Simulation summary

atomic H adsorbed on bare TiN(100) (coverage 0.86 per nm²) was studied in vdW-DF2, where its min. d(H–Ti), adsorbate H to surface Ti equals 1.76 Å.

Within r2SCAN+rVV10, atomic H adsorbed on bare C54-TiSi2(001) (coverage of 0.64 nm⁻²) (remark: the thin slab distorts; the surface is metastable, as it has a lower form) is found to have a min. d(H–Ti), adsorbate H to surface Ti of 1.99 Å and a min. d(H–Si), adsorbate H to surface Si of 1.66 Å.